Computed values

## alpha-alumina, Ni substitutional on Al, charge -1, spin 1, about C3 symmetry, nucleus: Al with 6 O at 1.86 to 1.98 Å, 3.49 Å from the atom with the most spin, mean of 3 alike
PBEsol on HSE06 geometries results
quadrupole coupling eQVzz/h of ²⁷Al: -3.96 MHz
net spin on the atom (in its Voronoi cell): 0.001 electrons

## wurtzite AlN (P63mc), Ta on Al's site, charge -1, spin 3/2, about Cs symmetry, nucleus: Al with 4 N at 1.82 to 1.90 Å, 3.21 Å from the atom with the most spin, mean of 2 alike
DD-PBE0 on HSE06 geometries results
remark: sensitive to the k-mesh
quadrupole coupling eQVzz/h of ²⁷Al: -3.71 MHz
net spin on the atom (in its Voronoi cell): 0.023 electrons

## ferroelectric orthorhombic hafnium oxide, Al substitutional on Hf next to an Y substitutional on Hf, charge -1, spin 1/2, about C1 symmetry, nucleus: Al with 6 O at 1.90 to 2.04 Å, part of the defect, 1.9 Å from the atom with the most spin
DD-PBE0 on HSE06 geometries results
remark: this charge is never the stable one; the electron may be partly the host's own
quadrupole coupling eQVzz/h of ²⁷Al: -4.66 MHz
net spin on the atom (in its Voronoi cell): -0.010 electrons

## rutile germanium dioxide (P42/mnm), Al substitutional on Ge next to a Ga substitutional on Ge, charge -1, spin 1/2, about Cs symmetry, nucleus: Al with 6 O at 1.84 to 1.98 Å, part of the defect, 1.98 Å from the atom with the most spin
HSE06 results
quadrupole coupling eQVzz/h of ²⁷Al: -4.29 MHz
field-gradient asymmetry η: 0.65
net spin on the atom (in its Voronoi cell): -0.007 electrons
net s spin on the atom (in its PAW sphere): -0.002 electrons
net p spin on the atom (in its PAW sphere): -0.004 electrons
net d spin on the atom (in its PAW sphere): -0.002 electrons

## 4H-silicon carbide, Al substitutional on Si next to a Sc substitutional on Si, 4H polytype, charge -1, spin 1/2, on the hexagonal site of Si and the quasi-cubic site of Si, about Cs symmetry, nucleus: Al with 4 C at 1.95 to 1.99 Å, part of the defect, 1.99 Å from the atom with the most spin
r2SCAN on HSE06 geometries results
quadrupole coupling eQVzz/h of ²⁷Al: 5.77 MHz
net spin on the atom (in its Voronoi cell): 0.005 electrons

## cubic indium oxide, Al substitutional on In next to a Ga substitutional on In, charge +1, spin 1/2, on the In site with 6 O at a mean 2.18 Å and the In site with 6 O at a mean 2.19 Å, about C1 symmetry, nucleus: Al with 6 O at 1.91 to 2.05 Å, part of the defect, 1.96 Å from the atom with the most spin
r2SCAN on HSE06 geometries results
quadrupole coupling eQVzz/h of ²⁷Al: 3.72 MHz
net spin on the atom (in its Voronoi cell): -0.009 electrons